Compound	Symmetry	Method	Remark	Result
MnTa₂S₆	No. 12	HSE06	-	calculated layer band gap 0.57 eV
MnSb2F12	P-1	r2SCAN+U+rVV10	-	calculated layer band gap 3.71 eV; calculated layer least direct gap 3.71 eV; calculated layer band gap with spin-orbit coupling 3.71 eV
CoTeCl	No. 12	HSE06	-	calculated layer band gap 2.09 eV
Ni2VTe2Se	P21/m	r2SCAN+rVV10	-	calculated layer band gap 0.00 eV
ordered In₀.₅Ga₀.₅F₂	No. 15	HSE06	-	calculated layer band gap 4.44 eV
SbSiSe3	R-3	HSE06	-	calculated layer band gap 1.70 eV
Hf₂TiSe₆	No. 12	HSE06	-	calculated layer band gap 0.79 eV
Pb₃Bi₂Po₂S₄	No. 166	HSE06	-	calculated layer band gap 1.07 eV
CdSnBr4	C2/m	r2SCAN+rVV10	-	calculated layer band gap 2.87 eV; calculated layer least direct gap 3.31 eV; calculated layer band gap with spin-orbit coupling 2.85 eV
CuC₆O₄N₈H₄	No. 2	HSE06	-	calculated layer band gap 3.54 eV
Cu2PtCl6	R-3	HSE06	-	calculated layer band gap 2.07 eV
YNpBr₆	No. 5	HSE06	-	calculated layer band gap 3.55 eV
ordered W₀.₅Mo₀.₅S₂	No. 35	HSE06	-	calculated layer band gap 2.21 eV
Nb₂SiS₁₀	No. 18	HSE06	-	calculated layer band gap 1.14 eV
InIrCl₆	No. 5	HSE06	-	calculated layer band gap 4.06 eV
CoMnO₄	No. 26	HSE06	-	calculated layer band gap 2.78 eV
platinum ditelluride (PtTe₂)	No. 166	r2SCAN+rVV10	-	calculated layer band gap 0.78 eV; calculated layer least direct gap 1.34 eV; calculated layer band gap with spin-orbit coupling 0.39 eV
CuP10	P-1	HSE06	-	calculated layer band gap 1.97 eV
C9H10HoNO9	P-1	HSE06	4f levels left out	calculated layer band gap 3.95 eV
Cs₂ThBr₈	No. 12	HSE06	-	calculated layer band gap 3.47 eV
GeSbSe	No. 52	HSE06	-	calculated layer band gap 2.49 eV
Au₂SnS₃	No. 36	r2SCAN+rVV10	-	calculated layer band gap 1.65 eV; calculated layer least direct gap 1.65 eV; calculated layer band gap with spin-orbit coupling 1.53 eV
phosphorus (P)	No. 6	r2SCAN+rVV10	-	calculated layer band gap 1.35 eV; calculated layer least direct gap 1.70 eV
antimony sulfide (Sb₂S₃)	No. 11	HSE06	-	calculated layer band gap 1.59 eV
Ba₈PdPt₃	No. 166	r2SCAN+rVV10	-	calculated layer band gap 0.00 eV
MnPtTe₄	No. 12	HSE06	-	calculated layer band gap 0.20 eV
HfVCl₆	No. 163	HSE06	-	calculated layer band gap 3.28 eV
MgGa2Te4	R-3m	HSE06	-	calculated layer band gap 0.87 eV
C₇H₅CuN₄S	No. 14	r2SCAN+rVV10	-	calculated layer band gap 1.58 eV; calculated layer least direct gap 1.59 eV
TaNiTe₂	No. 14	r2SCAN+rVV10	-	calculated layer band gap 0.00 eV
Zn(H2PO4)2·2H2O	P21/c	HSE06	-	calculated layer band gap 6.77 eV
CaZn₂(BO₃)₂	No. 147	HSE06	-	calculated layer band gap 5.50 eV